Computed values

Q: What does GGA-PBEsol give for the tetragonal Ti2NbCN2 (100) surface (I4mm) (9.1 Å thick layer)?
A: The computed band gap is 0.0 eV.

Task: estimate the HSE result for Sc6Ir5Pt (Cmmm).
Answer: computed band gap 0.0 eV